{"compound": "Mn3Ge", "space_group": "Fm-3m", "method": "PBEsol", "remark": "doubtful", "average DOS within approximately ±0.4 eV of the Fermi level [states/eV per atom]": 0.811, "spin polarization around the Fermi energy [%]": 75.23, "maximum site-projected spin moment [μ_B]": 2.561, "experiment": "Mn3Ge (D0_19, P63/mmc): ordered moment = 2.4 μB (for Mn, 77 K, composition Mn3.4Ge)"}
{"compound": "MgZr2As2", "space_group": "P4/mbm", "system": "Sc atom occupying a Zr lattice site (Sc_Zr), site fraction 1/12", "method": "r²SCAN", "average DOS within approximately ±0.4 eV of the Fermi level [states/eV per atom]": 0.440}
{"compound": "V6MoFe", "space_group": "Pm-3", "system": "neutral Mo vacancy (Vac_Mo), 32-atom supercell", "method": "PBEsol", "average DOS within approximately ±0.4 eV of the Fermi level [states/eV per atom]": 1.155}
{"compound": "Nb2WReSe8", "space_group": "Pmm2", "system": "Sb atom occupying a Se lattice site (Sb_Se) (site 3 of 4), site fraction 1/16", "method": "MS-B86bl", "average DOS within approximately ±0.4 eV of the Fermi level [states/eV per atom]": 0.452, "total magnetization of the cell [μ_B]": 0.033, "maximum site-projected spin moment [μ_B]": 0.005}
{"compound": "LaCrFeP2", "space_group": "I-4m2", "method": "vdW-DF2", "average DOS within approximately ±0.4 eV of the Fermi level [states/eV per atom]": 0.829, "spin polarization around the Fermi energy [%]": -12.65, "maximum site-projected spin moment [μ_B]": 1.456}
{"compound": "K4PtP2", "space_group": "R-3m", "system": "neutral Pt-on-P antisite (Pt_P), 28-atom supercell", "method": "HISS", "average DOS within approximately ±0.4 eV of the Fermi level [states/eV per atom]": 0.659}
{"compound": "SnGe2Si4", "space_group": "P1", "system": "Ga atom occupying a Ge lattice site (Ga_Ge) (site 3 of 4), site fraction 1/8", "method": "optB88-vdW", "average DOS within approximately ±0.4 eV of the Fermi level [states/eV per atom]": 0.091}
{"compound": "Nb3Rh", "space_group": "Pm-3n", "method": "HSE06", "average DOS within approximately ±0.4 eV of the Fermi level [states/eV per atom]": 0.543}
{"compound": "GeSi7C7Sn", "space_group": "Cm", "system": "neutral Sn-on-Si antisite (Sn_Si) (site 2 of 7), 48-atom supercell", "method": "HSE06", "average DOS within approximately ±0.4 eV of the Fermi level [states/eV per atom]": 0.065}
{"compound": "Ti6InBi", "space_group": "Pm-3", "system": "neutral Bi vacancy, 32-atom cell", "method": "HSE06", "average DOS within approximately ±0.4 eV of the Fermi level [states/eV per atom]": 1.171}
{"compound": "L12 TiPt3", "space_group": "Pm-3m", "system": "Pb substituting for Pt, 1 in 24", "method": "r²SCAN+SOC", "average DOS within approximately ±0.4 eV of the Fermi level [states/eV per atom]": 0.885}
{"compound": "CuCo2Te4", "space_group": "I41/amd", "system": "Br atom occupying a Te lattice site (Br_Te), site fraction 1/16", "method": "HISS", "average DOS within approximately ±0.4 eV of the Fermi level [states/eV per atom]": 0.203}
{"compound": "Ta2Ru5Al3", "space_group": "P-1", "system": "neutral Al-on-Ta antisite (Al_Ta), 30-atom supercell", "method": "r²SCAN", "average DOS within approximately ±0.4 eV of the Fermi level [states/eV per atom]": 0.424}
{"compound": "Pd14CuBi", "space_group": "Amm2", "method": "r²SCAN+SOC", "average DOS within approximately ±0.4 eV of the Fermi level [states/eV per atom]": 1.273}
{"compound": "CaSc2Zn9", "space_group": "C2/m", "system": "Au atom occupying a Zn lattice site (Au_Zn) (site 2 of 3), site fraction 1/27", "method": "HSE06", "average DOS within approximately ±0.4 eV of the Fermi level [states/eV per atom]": 0.437}
{"compound": "TiRuRhZn", "space_group": "P4mm", "method": "r²SCAN+D3(BJ)", "average DOS within approximately ±0.4 eV of the Fermi level [states/eV per atom]": 0.474}
{"compound": "Ca2RuRh3Si4", "space_group": "P-4m2", "method": "MGGAC", "average DOS within approximately ±0.4 eV of the Fermi level [states/eV per atom]": 0.361}
{"compound": "La2Co3NiSi4", "space_group": "C222", "system": "Zn substituting for Co (site 1 of 3), 1 in 9", "method": "PBEsol", "average DOS within approximately ±0.4 eV of the Fermi level [states/eV per atom]": 0.777, "spin polarization around the Fermi energy [%]": -0.24, "maximum site-projected spin moment [μ_B]": 0.694}
{"compound": "Ni3In", "space_group": "P63/mmc", "system": "V substituting for In, 25% V", "method": "LDA", "remark": "doubtful: the average over energy may be far from the value at the Fermi level itself, and can even change the other way", "average DOS within approximately ±0.4 eV of the Fermi level [states/eV per atom]": 1.074}
{"compound": "ordered TiW0.5Mo0.5S4", "space_group": "Pmm2", "system": "neutral S vacancy (V_S) (next to 2 Mo and 1 Ti), 24-atom supercell", "method": "HSEsol", "average DOS within approximately ±0.4 eV of the Fermi level [states/eV per atom]": 0.226}
{"compound": "La2CoSi", "space_group": "R3m", "system": "Y substituting for La (site 1 of 2), 1 in 14", "method": "PBEsol", "average DOS within approximately ±0.4 eV of the Fermi level [states/eV per atom]": 1.213}
{"compound": "BaIrPdIn2", "space_group": "Cmme", "system": "Pb atom occupying an In lattice site (Pb_In) (5-fold site), site fraction 1/12", "method": "SCAN+rVV10", "average DOS within approximately ±0.4 eV of the Fermi level [states/eV per atom]": 0.537}
{"compound": "La2Ti13Se12", "space_group": "C2/m", "system": "far configuration", "method": "HSE06", "average DOS within approximately ±0.4 eV of the Fermi level [states/eV per atom]": 0.467}
{"compound": "TaIrSi", "space_group": "Pnma", "system": "Hf atom occupying a Ta lattice site (Hf_Ta), 25% Hf-doped", "method": "PBEsol", "average DOS within approximately ±0.4 eV of the Fermi level [states/eV per atom]": 0.398}
{"compound": "Sc2Hf2Ir3", "space_group": "R-3m", "method": "TM", "average DOS within approximately ±0.4 eV of the Fermi level [states/eV per atom]": 0.381}
{"compound": "SrAgO2", "space_group": "P4/mmm", "system": "neutral O vacancy (V_O), 32-atom supercell", "method": "r²SCAN+D3(BJ)-ATM", "average DOS within approximately ±0.4 eV of the Fermi level [states/eV per atom]": 0.150}
{"compound": "Ti2Al", "space_group": "P-62m", "method": "LDA", "average DOS within approximately ±0.4 eV of the Fermi level [states/eV per atom]": 0.894}
{"compound": "Sn5Ge9", "space_group": "Imm2", "system": "Al substituting for Sn (site 3 of 5), 1 in 10", "method": "HSE06", "average DOS within approximately ±0.4 eV of the Fermi level [states/eV per atom]": 0.131}
{"compound": "NiAu3", "space_group": "I4/mmm", "system": "Pd atom occupying an Au lattice site (Pd_Au) (site 3 of 3), 3.33% Pd-doped", "method": "r²SCAN+rVV10", "remark": "doubtful", "average DOS within approximately ±0.4 eV of the Fermi level [states/eV per atom]": 0.783}
{"compound": "Mn2VB4", "space_group": "P1", "method": "r²SCAN", "average DOS within approximately ±0.4 eV of the Fermi level [states/eV per atom]": 0.368, "spin polarization around the Fermi energy [%]": 17.45, "maximum site-projected spin moment [μ_B]": 2.857, "ΔE_mix vs. Immm Mn3B4 and Immm V3B4 [meV/atom]": 15.46}
{"compound": "ThCr2Si2-type NpCo2Si2", "system": "Al atom occupying a Si lattice site (Al_Si), site fraction 1/10", "method": "PBEsol", "remark": "not the ground state", "average DOS within approximately ±0.4 eV of the Fermi level [states/eV per atom]": 1.691, "spin polarization around the Fermi energy [%]": 62.33, "total magnetization of the cell [μ_B]": 18.7, "maximum site-projected spin moment [μ_B]": 3.172}
{"compound": "Nb2V3Al", "space_group": "R-3m", "system": "W atom occupying a vanadium lattice site (W_V), site fraction 1/12", "method": "r²SCAN+SOC", "average DOS within approximately ±0.4 eV of the Fermi level [states/eV per atom]": 0.993}